DFT results

Rb₂VO₂F₃ (space group Pnma) by r²SCAN => V/N 16.2 Å³/atom
MnSbS₃ (space group Pnma) by r²SCAN+rVV10 => V/N 20.8 Å³/atom
KGdZnSe₃ (space group Cmcm) by r²SCAN+rVV10 => V/N 27.1 Å³/atom
CaCuO₂ (space group Cmmm) by r²SCAN => V/N 12.0 Å³/atom
Ta5Rh4Pt (space group P4/mmm) by r²SCAN => V/N 15.7 Å³/atom
LaYI₅ (space group P2₁/m) by r²SCAN+rVV10 => V/N 38.1 Å³/atom
C₃₈H₂₄Co₂N₆O₁₀ (space group P-1) by r²SCAN+rVV10 => V/N 9.7 Å³/atom
WMo₂Cr (space group P4mm) by r²SCAN => V/N 14.7 Å³/atom
Zr₆TiIn (space group P4/mmm) by r²SCAN => V/N 22.2 Å³/atom
Li₃UNp₂S₆ (space group C2/m) by r²SCAN => V/N 21.7 Å³/atom
NaSr₂IrO₆ (space group P2₁/c) by r²SCAN => V/N 13.4 Å³/atom
ordered Rb₀.₅K₀.₅CdP (space group P-3m1) by r²SCAN+rVV10 => V/N 28.2 Å³/atom